First-principles data

Compound & Symmetry & System & Functional & Volume [Å³/atom] \\
\hline
C1 Ge2 Si5 & P3m1 & at a pressure of 12 GPa & GFN1-xTB (tight binding) & 18 \\
Nb1 Rb3 Se3 Te1 & Cmc2$_1$ & Cm configuration, 40% heteroatomic pairs & DFT (PBEsol) & 37 \\